formula, space group, system, functional, remark, surface formation energy [J m⁻²]
BiSrK, "P6_3/mmc, no. 194", "(10-10) slab, 10.2-Å-thick slab", MACE-MPA-0 (machine-learned potential), -, 0.63
In2S, P31m, "(10-10) surface, 5.7 Å film", DFT-HSE06, doubtful: it includes the strain energy of another functional's geometry, 0.20
YIrGe, Pnma, "(110) surface, 3.6 Å film", optB88-vdW, doubtful: it includes the strain energy of another functional's geometry, 1.83
SnWV, "I4/mmm, no. 139", "(101) slab, 12.5-Å-thick slab", HISS, doubtful: it includes the strain energy of another functional's geometry, 2.14
CdIn2GeAs4, I-42m, "(100) surface, 12.0 Å film", MACE-MPA-0+D3(BJ) (machine-learned potential), -, 0.95
Al4AgLaGe2, "R-3m, no. 166", "(10-10) slab, 4.9-Å-thick slab", DFT-r2SCAN, doubtful: it includes the strain energy of another functional's geometry, 1.14
Sn6V6La, "P6/mmm, no. 191", "(10-11) slab, 8.4-Å-thick slab", BLYP, doubtful: it includes the strain energy of another functional's geometry, 0.76
AuPdSb2, "P-3m1, no. 164", "(10-10) slab, 11.1-Å-thick slab", LDA+SOC, -, 0.76
NbPt2Pd6, C2/m, "(001) surface, 11.8 Å film", r2SCAN+SOC, -, 1.64
PdK2S2, "Cmc2_1, no. 36", "(010) slab, 22.9-Å-thick slab", DFT-PBEsol, -, 0.54
Pd3S2, R32, "(10-11) surface, 8.7 Å film", DFT-PBEsol, -, 0.67
ZrScSi, "P4/nmm, no. 129", "(100) slab, 8.0-Å-thick slab", MACE-MPA-0 (machine-learned potential), -, 1.49